Calculated properties

Ni (111)/Li2O (110) (antifluorite type) interface by r²SCAN+rVV10 => spacing 2.13 Å
4H SiC(10-10) on P63mc GaN(10-10) by r²SCAN+rVV10 with HSE06 band edges => valence offset (film less substrate) 0.473 eV, conduction offset (film less substrate) 0.415 eV
TiAl/InAs (110) interface by r²SCAN => interface energy 0.524 J/m²
Au (110) [Fm-3m]/KNdTe2 (10-14) [R-3m] by r²SCAN+rVV10 => shortest distance across 2.72 Å, interface dipole 1.40 eV
Hf2N2S (01-11) [P-3m1]/Al2O3 (01-12) [R-3c] by r²SCAN+rVV10 => work of separation 1.32 J/m², shortest distance across 1.91 Å, interface dipole 0.0491 eV
Zr2Ru5SiB2 in P4/mbm by r²SCAN => bulk modulus 261 GPa
ZnSiO3 (100) [C2/c]/ScCl3 (0001) [R-3] by r²SCAN+rVV10 => work of separation 0.314 J/m², shortest distance across 2.54 Å, interface dipole 0.859 eV
P63/mmc Er(10-11) on P-4m2 CdZnTe2(112) [zincblende (110)] by r²SCAN+rVV10 with HSE06 band edges (remark: this method failed a lab check: a barrier's change between two metals on one substrate; 4f levels left out) => electron barrier 0.419 eV, hole barrier 1.11 eV
SrSn (010) [Cmcm]/TiAlN2 (001) [P4/mmm] [rock salt (100)] by r²SCAN+rVV10 => work of separation 0.840 J/m², shortest distance across 2.78 Å, contact potential 0.407 eV
NiGa/GaP (110) interface by r²SCAN => interface energy 1.10 J/m²
ScB2 (11-20) [P6/mmm]/Cu (100) [Fm-3m], coincidence cell 3 by r²SCAN+rVV10 => work of separation 3.42 J/m², shortest distance across 2.12 Å, contact potential -0.896 eV
Si (111) [Fd-3m]/Ca2Si (100) [Pnma] interface by r²SCAN+rVV10 with HSE06 band edges => valence offset (film less substrate) -0.290 eV, conduction offset (film less substrate) 0.150 eV
Ag3PO4 (110) [P-43n]/Cu2O (110) [Pn-3m] interface by r²SCAN+rVV10 with HSE06 band edges => valence offset (film less substrate) -0.755 eV, conduction offset (film less substrate) -0.938 eV
Pd4S (100) [P-42_1c]/WC (11-20) [P-6m2] by r²SCAN+rVV10 => work of separation 5.00 J/m², shortest distance across 2.21 Å, contact potential 0.0351 eV
I-42m Cu2CdSnTe4(001) on P42/mnm GeO2(100) by r²SCAN+rVV10 with HSE06 band edges => valence offset (film less substrate) 3.82 eV, conduction offset (film less substrate) 0.579 eV
InAs/In0.8125Ga0.1875As0.0625P0.9375 interface, coherently strained to (001)-oriented In0.81Al0.19As by HSE06 + SOC => electron barrier from the first layer into the second 0.476 eV, hole barrier from the first layer into the second 0.275 eV, calculated first layer's gap 0.313 eV, calculated second layer's gap 1.06 eV